Simulation summary

Al₂BiAs [I4̄2d]
functional: r²SCAN+rVV10 and r²SCAN
largest longitudinal component of the piezoelectric stress tensor in any direction: 0.17 C m⁻²
effective d33 along the optimum direction: 1.9 pC/N
maximum shear piezoelectric charge constant: 3.5 pC/N
magnitude of dh: 0.0 pC/N
effective g33 along the optimum direction: 16.4 mV m/N
maximum piezoelectric coupling k² for the thickness mode: 0.2 %

Ba5(BO3)3(CN) [C2221]
functional: r²SCAN
largest longitudinal component of the piezoelectric stress tensor in any direction: 0.11 C m⁻²
effective d33 along the optimum direction: 2.3 pC/N
maximum shear piezoelectric charge constant: 13.6 pC/N
magnitude of dh: 0.0 pC/N
effective g33 along the optimum direction: 21.5 mV m/N
maximum piezoelectric coupling k² for the thickness mode: 0.1 %

Hf₂RuPdSb₂ [I4̄2d]
functional: r²SCAN
largest longitudinal component of the piezoelectric stress tensor in any direction: 0.31 C m⁻²
effective d33 along the optimum direction: 2.2 pC/N
maximum shear piezoelectric charge constant: 4.6 pC/N
magnitude of dh: 0.0 pC/N
effective g33 along the optimum direction: 10.9 mV m/N
maximum piezoelectric coupling k² for the thickness mode: 0.2 %

(H₃O)LiSO₄ [Pna2₁]
functional: r²SCAN
largest longitudinal component of the piezoelectric stress tensor in any direction: 0.13 C m⁻²
effective d33 along the optimum direction: 2.3 pC/N
maximum shear piezoelectric charge constant: 7.5 pC/N
magnitude of dh: 4.0 pC/N
effective g33 along the optimum direction: 41.8 mV m/N
highest thickness-shear piezoelectric coupling K²: 1.6 %

In₄Sn₃O₁₂ [P1]
functional: r²SCAN
largest longitudinal component of the piezoelectric stress tensor in any direction: 1.06 C m⁻²
effective d33 along the optimum direction: 8.8 pC/N
maximum shear piezoelectric charge constant: 14.8 pC/N
magnitude of dh: 2.7 pC/N
effective g33 along the optimum direction: 52.2 mV m/N
maximum piezoelectric coupling k² for the thickness mode: 3.0 %

Gd₃Y₅O₁₂ [P1]
functional: r²SCAN and HSE06
largest longitudinal component of the piezoelectric stress tensor in any direction: 0.03 C m⁻²
effective d33 along the optimum direction: 0.1 pC/N
maximum shear piezoelectric charge constant: 0.2 pC/N
magnitude of dh: 0.2 pC/N
effective g33 along the optimum direction: 1.2 mV m/N
maximum piezoelectric coupling k² for the thickness mode: 0.0 %

ZnTeO₄ [Pnc2]
functional: r²SCAN
largest longitudinal component of the piezoelectric stress tensor in any direction: 0.52 C m⁻²
effective d33 along the optimum direction: 1.9 pC/N
maximum shear piezoelectric charge constant: 4.4 pC/N
magnitude of dh: 1.4 pC/N
effective g33 along the optimum direction: 15.1 mV m/N
maximum piezoelectric coupling k² for the thickness mode: 0.6 %

aluminum antimonate [I4₁md]
functional: r²SCAN
largest longitudinal component of the piezoelectric stress tensor in any direction: 0.02 C m⁻²
effective d33 along the optimum direction: 0.1 pC/N
maximum shear piezoelectric charge constant: 0.3 pC/N
magnitude of dh: 0.1 pC/N
effective g33 along the optimum direction: 1.6 mV m/N
maximum piezoelectric coupling k² for the thickness mode: 0.0 %